HSE run on monoclinic Li4FeSiO6 in C2, No. 5 finished: calculated band gap = 3.40 eV
HSE run on hexagonal Na6CrP4 in P6_3mc, No. 186 finished: calculated band gap = 1.09 eV
HSE run on tetragonal ScTiO in P4/nmm, No. 129 finished: calculated band gap = 0.00 eV
HSE run on monoclinic MnSn3Br6Cl2 in C2/m, No. 12 finished: calculated band gap = 2.71 eV
HSE run on triclinic Na2LiMnCl6 in P1, No. 1 finished: calculated band gap = 1.82 eV
HSE run on BiPtO3 in P21/m finished: calculated band gap = 1.95 eV
r²SCAN run on orthorhombic Ni2SnBi in Pmmn, No. 59 finished: calculated band gap = 0.00 eV
HSE run on rhombohedral TlAgCa2Cl6 in R3, No. 146 finished: calculated band gap = 4.96 eV